{"compound": "Mo2Se8TaW", "space_group": "P3m1", "method": "HSE06+D3(BJ)", "formation energy from the elements [eV per atom]": -0.76}
{"compound": "BaF6InV", "space_group": "P312", "method": "r²SCAN", "reciprocal of the direction-averaged inverse hole effective mass [mₑ]": 3.750, "maximum site-projected spin moment [μB]": 1.855}
{"compound": "CdHfMgZn", "space_group": "Amm2", "method": "r²SCAN", "mean atomic volume [A^3/atom]": 19.0}
{"compound": "C5H10N10O2", "space_group": "P-1", "system": "at 0.5 GPa", "method": "HSE06+D3", "calculated direct band gap [eV]": 4.671, "reciprocal of the direction-averaged inverse hole effective mass [mₑ]": 4.259}